First-principles data

At the r²SCAN+rVV10 level, BiCuVO6 (P21/m) shows an energy of formation of -1.43 eV per atom.

According to the learned potential PET-MAD, at its own relaxed structure and not DFT's, tetragonal GaHfTaN4 (P4_122, #91) has a volume in a learned potential, at its own relaxed structure of 11.95 Å³ per atom, a formation energy in a learned potential, at its own relaxed structures of -1.218 eV per atom and an energy above rivals in a learned potential, at its own relaxed structures of 83 meV per atom.